Computed values

Au6Cu5Ni (No. 71) | DFT (LDA) (remark: doubtful: it includes the strain energy of another functional's geometry) | heat of formation: 0.0 eV atom⁻¹
GeIrY (No. 62) | optB88-vdW (remark: doubtful: it includes the strain energy of another functional's geometry) | heat of formation: -0.9 eV atom⁻¹
Ag3S3Te (No. 11) | DFT (PBEsol) | heat of formation: 0.0 eV atom⁻¹
Mg2HfZn3 (P4/mmm) | DFT (PBEsol) | heat of formation: -0.1 eV atom⁻¹
CSc5 (No. 166) | MACE-MPA-0 (machine-learned potential) | heat of formation: -0.2 eV atom⁻¹
AgCa5Pd4 (No. 123) | MACE-MPA-0 (machine-learned potential) | heat of formation: -0.6 eV atom⁻¹
Cs4SSe4Te (No. 8) | hybrid DFT (HSE06) | heat of formation: -0.9 eV atom⁻¹
BiGeSbTe4 (No. 8) | r²SCAN+rVV10 (remark: doubtful: it includes the strain energy of another functional's geometry) | heat of formation: -0.1 eV atom⁻¹